First-principles data

hexagonal tungsten carbide (WC) [P$\bar{6}$m2], freestanding (0001) thin film (t = 1.28 nm), 9 atomic layers, both faces W-terminated, with 6.8 H atoms/nm² adsorbed in an ordered layer on the top face
functional: r2SCAN
remark: not checked against measurements
adsorption energy per H atom (against ½ H2, negative if bound, without zero-point energy): -0.81 eV